| Compound | Symmetry | Functional | Result | measured |
|---|---|---|---|---|
| K | Im-3m | r²SCAN+rVV10 | density 0.87 g/cm³; cohesive energy 0.92 eV/atom; states at Fermi level 0.715 per eV per atom | density 860 kg/m³ (at STP), cohesive energy 89.62 kJ/mol (sublimation enthalpy to atoms at 298 K) |
| YTi3Fe6Co2 intermetallic | P3m1, #156 | r2SCAN | density 6.77 g/cm³; energy above competing phases 72 meV/atom; cohesive energy 4.78 eV/atom; states at Fermi level 0.66 per eV per atom | - |
| CoAsO4 | I-4, #82 | r²SCAN+U | density 3.31 g/cm³; energy above competing phases 106 meV/atom | - |
| magnesium vanadium oxide MgV2O4 | Ama2, #40 | r²SCAN+U | density 4.68 g/cm³; energy above competing phases 63 meV/atom | MgV2O4 (spinel, Fd-3m): density 4.246 g/cm³ (X-ray density) |
| Cd2KBS4 | I-42m, #121 | r²SCAN+rVV10 | density 3.98 g/cm³; energy above competing phases 54 meV/atom; cohesive energy 3.62 eV/atom | - |
| VCrFeLiO7 | P1, #1 | r²SCAN+U | density 3.56 g/cm³ | - |
| Co3TeO6 | R3, #146 | r²SCAN+U | density 6.15 g/cm³; energy above competing phases 7 meV/atom | - |
| europium bismuth oxide EuBiO3 | P4/nmm, #129 | r²SCAN+rVV10 | density 8.51 g/cm³; cohesive energy 4.96 eV/atom; states at Fermi level 0.10 per eV per atom | - |